| crystal | space group | functional | remark | calculated band gap [eV] |
|---|---|---|---|---|
| Ba2MnO2Cl2 | I4/mmm | LDA+U | not the ground state | 0.5 |